Simulation summary

| formula | space group | functional | inverse screening length μ [Å⁻¹] |
|---|---|---|---|
| LuGaO3 | P63/mmc | a fit to the RPA's screening (on r2SCAN's bands) | 1.47 |
| defect chalcopyrite In<sub>2</sub>Se<sub>4</sub>Zn | - | a fit to the RPA's screening (on r2SCAN's bands) | 1.19 |
| CsGaS<sub>2</sub>-mC16 | - | a fit to the RPA's screening (on r2SCAN's bands) | 1.20 |
| NaBeP | Pnma | a fit to the RPA's screening (on r2SCAN's bands) | 1.23 |
| Cs<sub>2</sub>H<sub>4</sub>Sr | I4/mmm | a fit to the RPA's screening (on r2SCAN's bands) | 1.13 |
| BiAs2Te3I3 | P31m | a fit to the RPA's screening (on r2SCAN's bands) | 1.15 |
| Br<sub>6</sub>K<sub>2</sub>Se | Fm-3m | a fit to the RPA's screening (on r2SCAN's bands) | 1.15 |
| In<sub>2</sub>SSe<sub>2</sub> | R-3m | a fit to the RPA's screening (on r2SCAN's bands) | 1.23 |